r2SCAN meta-GGA predicts that the neutral scandium vacancy (site 1 of 2) in monoclinic ScAgTe2 (space group #10) (32-site supercell, all Δμ = 0 relative to the elemental phases) has a defect formation enthalpy ΔH_f of 4.59 eV.
r2SCAN meta-GGA predicts that the (100) facet of shcherbinaite (V2O5) (d_slab = 5.3 Å) has an electron affinity of 5.84 eV. Experiment gives V2O5 (Pmmn) an electron affinity of 6.46 eV.
HSE06 hybrid DFT gives a (001) film of Mg6Pt5Ag (about 14 Å thick ({101} on the underlying tetragonal axes), with Cd for the outermost Mg) a calculated bandgap of 0.00 eV.
HSE06 hybrid DFT gives Ra substituting for Rb (5-fold site) in RbSO2H (space group C2/m) (1 in 8) a calculated largest energy gap near the Fermi level of 1.812 eV, a calculated energy gap between occupied and unoccupied states of 1.812 eV, a total spin magnetic moment of the cell of 1 Bohr magnetons and a maximum site-projected spin moment of 0.337 Bohr magnetons.
EAM (force field) predicts that orthorhombic Pd3Ni5 (space group #65) has a Θ_D (elastic) of 320.6 K.
r2SCAN+D3(BJ) gives rhombohedral Hf3SSe2Te3 (space group #146) a formation energy of -1.32 eV per atom.
DFT (PBEsol) gives Ni substituting for Cu in ZrCuGeAs (space group P4/nmm) (1 in 8) a density of states within about 0.4 eV of the Fermi energy of 0.212 states/eV per atom.
r2SCAN+SOC predicts that the (10-11) rhombohedral Sc3Zr2N4 surface (space group #166) (d_slab = 5.5 Å) has a workfunction of 3.54 eV.
r2SCAN meta-GGA gives rhombohedral La2FeCoO6 (space group #148) (remark: doubtful: the cell and its end members may not have kept one structure) an enthalpy of mixing ΔH_mix from the R-3c end members LaCoO3 and LaFeO3 of -58.35 meV per atom.
DFT (PBEsol) gives K substituting for Rb in vacancy-ordered double perovskite Rb2PtCl6 (space group Fm-3m) (1 in 8) an energy of substitution of 0.13 eV.
HSE12s gives the (100) monoclinic GaI2 surface (space group #5) (d_slab = 8.2 Å) an electron affinity of 3.42 eV.
DFT (PBEsol) gives Al substituting for Si in Ge5Si (space group P31m) (1 in 6) (remark: doubtful) an energy of substitution of 0.14 eV.
HISS gives rhombohedral Mg2InN (space group #166) (remark: doubtful) a density of states within about 0.4 eV of the Fermi energy of 0.172 states/eV per atom.
HSE12s gives the (110) surface of MoCr (space group Pm-3m) (6.3 Å film) a calculated bandgap of 0.00 eV.
r2SCAN meta-GGA predicts that rhodium incorporated on the tin sublattice in tetragonal Cu2ZnSnSe4 (space group #121) (1 out of 4) has a unit-cell parameter a of 5.673 Å, a lattice constant c of 11.24 Å, an average bond length at the dopant site (4 nearest neighbors) of 2.400 Å and a relative change in mean atomic volume of -2.167 %.
PBE0 predicts that orthorhombic In3GaAsPSb2 (space group #38) has a V/N of 29.2 Å3/atom.
PET-MAD-S 1.6 (machine-learned potential) predicts that rhombohedral In3GaN4 (space group #166) has a V/N of 11.8 Å3/atom.
r2SCAN meta-GGA gives germanium incorporated on the aluminum sublattice (next to 6 Rh and 2 Ru) in orthorhombic RuRh5Al6 (space group #71) (1 out of 12) a unit-cell parameter a of 4.207 Å, a b-axis lattice constant of 5.966 Å, a lattice constant c of 12.63 Å, an average bond length at the dopant site (8 nearest neighbors) of 2.564 Å and a relative change in mean atomic volume of 0.326 %.
SevenNet-0 (machine-learned potential) predicts that the (11-20) trigonal Ni2In3 surface (space group #164) (d_slab = 6.5 Å) has a surface energy γ of 0.67 J/m².
r2SCAN meta-GGA gives the (110) cubic ScNi2Sb surface (space group #225) (d_slab = 4.4 Å) (remark: doubtful) a density of states within about 0.2 eV of the Fermi energy of 0.710 states/eV per atom.
HSE06 hybrid DFT predicts that a neutral antimony-on-gallium antisite defect (site 2 of 3) in monoclinic In2Ga3AsSb4 (space group #8) (30-site supercell, all Δμ = 0 relative to the elemental phases) (remark: doubtful: it includes the strain energy of another functional's geometry) has a defect formation enthalpy ΔH_f of 2.07 eV.
PET-MAD-S 1.6 (machine-learned potential) predicts that tetragonal Y6AgAuZn4 (space group #139) has a bulk modulus K of 68 GPa.
r2SCAN+D4 gives neutral interstitial hydrogen in orthorhombic CaAu2 (space group #74) (calcium-rich, 24 atoms/cell) a defect formation enthalpy ΔH_f of 0.29 eV.
r2SCAN+SOC gives Cd substituting for Al in Y3Zn9Al2 (space group C2/m) (1 in 4) (remark: doubtful: it includes the strain energy of another functional's geometry) an energy of substitution of 0.39 eV.
HSE06 hybrid DFT gives a two-dimensional structure of monoclinic SnGeO3 (space group #14) (1L) a m_e* of 0.66 m0.
PET-MAD-S 1.6 (machine-learned potential) gives orthorhombic Sn2Pb3STe4 (space group #44) a Θ_D (elastic) of 157.6 K.
r2SCAN+rVV10 predicts that Pt substituting for Se (site 2 of 2) in GaSe (space group P-6m2) (1 in 16) has a unit-cell parameter a of 3.747 Å, a lattice constant c of 15.68 Å, an average bond length at the dopant site (3 nearest neighbors) of 2.431 Å and a relative change in mean atomic volume of -2.890 %.
r2SCAN+D4 predicts that the (11-20) rhombohedral BaSrTe2 surface (space group #160) (d_slab = 4.7 Å) has an ionisation energy of 4.39 eV.
HISS gives monoclinic Y5SiTe5 (space group #12) a calculated bandgap of 0.00 eV.
HSE06 hybrid DFT gives the (101) surface of LaY5Al4 (space group P4/mmm) (10.5 Å film) (remark: doubtful: it includes the strain energy of another functional's geometry) a surface energy γ of 1.25 J/m².
HSE12 predicts that the (010) surface of CaPb2Te3 (space group Immm) (6.4 Å film) has a calculated minimum direct band gap of 2.134 eV.
DFT-LDA predicts that cobalt incorporated on the aluminum sublattice in cubic Cu3AlTe4 (space group #215) (1 out of 4) has a density of states within about 0.4 eV of the Fermi energy of 0.505 states/eV per atom.